Simulation summary

DFT-LDA predicts that Ir2NbO8V [#44] has a ΔH_f of -2.13 eV atom⁻¹.
MACE-MPA-0 (machine-learned potential) gives SeTe2Zn3 [#156] a ΔH_f of -0.55 eV atom⁻¹.
AM05 gives Al2BaHfO6 [#44] (remark: doubtful: it includes the strain energy of another functional's geometry) a ΔH_f of -3.11 eV atom⁻¹.
PET-OMAD-S (machine-learned potential) predicts that Al10NbTa [#148] has a ΔH_f of -0.21 eV atom⁻¹.